Crystal  System  Method  Remark  Shortest Ti-Rh distance from the solute [Å]  Bader charge of the Ti solute [e]  Hirshfeld magnetic moment of the Ti solute [μB]  Voronoi volume of the Ti solute [Å³]
Ti at the coincidence interface of Rh(111) with TiN(001)  most stable site, one solute atom per 1.00 nm², matched at 16:11 surface cells, rotated by 4.3°, TiN strained by 2.4% and -0.8%  r2SCAN  an idealized interface, with no sites tried inside the TiN  2.58  1.56  0.00  13.9